{"compound": "amorphous HfO2/amorphous InGaZn4O7 heterostructure", "system": "model's 19 Hf atoms bonded to six O in the amorphous HfO2 in a stack", "method": "PBEsol on HSE06 geometries", "remark": "atoms' shifts narrowly missed their lab check; one small model of the interface; the frozen core made Hf's shifts 21% too large in test molecules", "avg. initial-state Hf 4f CLS vs. mean BE in the a-HfO2 interior [eV]": -0.12, "lowest initial-state Hf 4f BE shift with respect to the average line position inside the a-HfO2 [eV]": -0.68, "highest initial-state contribution to the hafnium 4f binding-energy shift relative to the mean line inside the a-HfO2 [eV]": 0.27}